DFT results

rev-vdW-DF2 predicts that a single Br-for-Ti substitution 2.8 Å deep in the Si/Ti-terminated C54-TiSi2(131) slab (bromine atom shifts off its nominal site on relaxing, crystal axes a < b < c) (remark: this method missed its lab check on pure metals; a host atom moved far off its site; metastable, as a structure with a displaced host atom lies over 1 eV lower) has a substitution energy (Br taken from gaseous HBr minus ½ H2, Ti returned to solid Ti) of 4.98 eV. RPBE on rescaled rev-vdW-DF2 geometries gives the Zr_Nb defect 0.7 Å beneath the Si-terminated (10-12) surface of NbSi2 (remark: the same calculation in rev-vdW-DF2 missed its lab check on pure metals) a substitution energy (Zr taken from solid Zr, Nb returned to solid Nb) of -0.11 eV and a segregation energy (from the like site 4.1 Å deep, negative if this site is favored) of -0.34 eV. rev-vdW-DF2 predicts that substitutional Mo at the Ti site 3.1 Å below the Si/Ti-terminated TiSi(210) surface (axes labelled so that b < c < a) (remark: this method missed its lab check on pure metals) has a substitution energy (Mo taken from solid Mo, Ti returned to solid Ti) of 0.84 eV and a segregation energy (from the like site 5.1 Å deep, negative if this site is favored) of -0.11 eV. r2SCAN predicts that tin in place of an niobium atom in amorphous NbN (site-averaged) (remark: not checked against measurements; a learned potential made the glass) has a substitution energy (against bulk Sn and bulk Nb) of 3.71 eV. rev-vdW-DF2 predicts that Nb_Mo defect at a depth of 2.3 Å in Mo/Si-terminated tetragonal MoSi2(110) (remark: this method missed its lab check on pure metals) has a substitution energy (Nb taken from solid Nb, Mo returned to solid Mo) of 0.16 eV and a segregation energy (from the like site 4.6 Å deep, negative if this site is favored) of -0.01 eV. r2SCAN+rVV10 on rescaled rev-vdW-DF2 geometries predicts that Nb in place of one Ni atom 5.0 Å below the Ni/Si-terminated NiSi(010) surface (axes b < a < c) (remark: the same calculation in rev-vdW-DF2 missed its lab check on pure metals) has a substitution energy (Nb taken from solid Nb, Ni returned to ferromagnetic solid Ni) of 2.13 eV. RPBE on rescaled rev-vdW-DF2 geometries gives Hf in place of one Ni atom 1.7 Å below the ferromagnetic Ni(100) surface (remark: the same calculation in rev-vdW-DF2 missed its lab check on pure metals) a substitution energy (Hf taken from solid Hf, Ni returned to ferromagnetic solid Ni) of -1.31 eV and a segregation energy (from the like site 5.2 Å deep, negative if this site is favored) of -0.16 eV. rev-vdW-DF2 predicts that Cu on one N site 4.8 Å below the N-terminated ε-TaN(10-11) surface (remark: this method missed its lab check on pure metals) has a substitution energy (Cu taken from solid Cu, N returned to gaseous NH3 minus 3/2 H2) of 6.69 eV. RPBE on rescaled rev-vdW-DF2 geometries predicts that the Zr_Ti defect 4.0 Å beneath the Al-terminated (110) surface of Al3Ti (remark: the same calculation in rev-vdW-DF2 missed its lab check on pure metals) has a substitution energy (Zr taken from solid Zr, Ti returned to solid Ti) of -0.12 eV. RPBE on r2SCAN geometries predicts that zirconium in place of an tungsten atom in amorphous W36Si14N50 (site-averaged) (remark: not checked against measurements; a learned potential made the glass) has a substitution energy (against bulk Zr and bulk W) of -2.24 eV. BEEF-vdW on rescaled rev-vdW-DF2 geometries gives substitutional S at the Ru site 2.1 Å below the Al/Ru-terminated RuAl(110) surface (remark: the same calculation in rev-vdW-DF2 missed its lab check on pure metals) a substitution energy (S taken from gaseous H2S minus H2, Ru returned to solid Ru) of 1.18 eV and a segregation energy (from the like site 4.2 Å deep, negative if this site is favored) of -0.43 eV. RPBE on rescaled rev-vdW-DF2 geometries gives In in place of one Al atom in the top plane of the Al-terminated NiAl(100) surface (remark: the same calculation in rev-vdW-DF2 missed its lab check on pure metals; the clean slab may be magnetic; run without spin, though it may be magnetic) a substitution energy (In taken from gaseous InH3 minus 3/2 H2, Al returned to solid Al) of -1.67 eV.